DFT results

Compound & System & Functional & Remark & ¹⁷O NMR quadrupolar coupling parameter C_Q [MHz] \\
\hline
a-InGaZnO$_{4}$ cooled at a rate of 3 × 10¹² K/s & O atom (bonded to 1 In, 2 Ga and 1 Zn at 1.86 to 2.23 Å), pristine, quenched model 7 & r2SCAN with semicore states & such values missed their lab check; a learned potential made the glass; the sign means little, as η is near 1 & 3.13 \\